Computed values

According to DFT (PBEsol), InAl3SbAs3 (#156) (constrained to the GaAl3SbAs3 lattice) has a modulus of rigidity (Hill average) of 30.69 GPa, an isotropic Young's modulus in the Voigt–Reuss–Hill (VRH) scheme of 81.33 GPa, a c11 of 121.9 GPa, a c12 of 59.27 GPa and a c13 of 47.31 GPa.
At the r2SCAN meta-GGA level, CsGaCdCl6 (P312) shows a modulus of rigidity (Hill average) of 6.79 GPa, an isotropic Young's modulus in the Voigt–Reuss–Hill (VRH) scheme of 18.23 GPa, a c11 of 35.45 GPa, a c12 of 18.92 GPa and a c13 of 12.11 GPa.
According to rVV10, PbFBr (#63) (initial space group Cmcm) has a modulus of rigidity (Hill average) of 9.40 GPa, an isotropic Young's modulus in the Voigt–Reuss–Hill (VRH) scheme of 24.80 GPa, a polycrystalline Poisson's ratio ν (Hill average) of 0.319, a polycrystalline longitudinal elastic wave velocity vl of 2.382 km s⁻¹ and an isotropic aggregate VS of 1.229 km s⁻¹.
According to PET-OMat-S (machine-learned potential), the Ti-Mo compound TiMo3 (#225) has a modulus of rigidity (Hill average) of 57.10 GPa, an isotropic Young's modulus in the Voigt–Reuss–Hill (VRH) scheme of 157.3 GPa, a c11 of 324.4 GPa, a c12 of 158.9 GPa, a c44 of 44.37 GPa and a polycrystalline Poisson's ratio ν (Hill average) of 0.378.
At the DFT (PBEsol) level, lead(II) oxide (#225) shows a modulus of rigidity (Hill average) of 39.06 GPa, an isotropic Young's modulus in the Voigt–Reuss–Hill (VRH) scheme of 103.8 GPa, a c11 of 180.2 GPa, a c12 of 60.65 GPa, a c44 of 29.20 GPa and a polycrystalline Poisson's ratio ν (Hill average) of 0.328.
At the r2SCAN meta-GGA level, the cesium rubidium rhenium oxide CsRbReO4 (#82) shows a modulus of rigidity (Hill average) of 1.78 GPa, an isotropic Young's modulus in the Voigt–Reuss–Hill (VRH) scheme of 5.14 GPa, a c11 of 27.80 GPa, a c12 of 15.02 GPa, a c13 of 12.03 GPa and a c33 of 14.49 GPa.
At the PET-MAD-S 1.6 (machine-learned potential) level, the indium hafnium lead oxide In4Hf2PbO12 (#1) shows a modulus of rigidity (Hill average) of 67.36 GPa, an isotropic Young's modulus in the Voigt–Reuss–Hill (VRH) scheme of 179.6 GPa, a polycrystalline Poisson's ratio ν (Hill average) of 0.333, a polycrystalline longitudinal elastic wave velocity vl of 5.625 km s⁻¹, an isotropic aggregate VS of 2.815 km s⁻¹ and a θD from the mean sound velocity of 405.1 K.
At the PET-OMat-S (machine-learned potential) level, NbRu (Pm-3m) (on the lattice of VRu) shows a modulus of rigidity (Hill average) of 57.50 GPa, an isotropic Young's modulus in the Voigt–Reuss–Hill (VRH) scheme of 165.7 GPa, a c11 of 484.9 GPa, a c12 of 454.6 GPa, a c44 of 128.0 GPa and a polycrystalline Poisson's ratio ν (Hill average) of 0.441.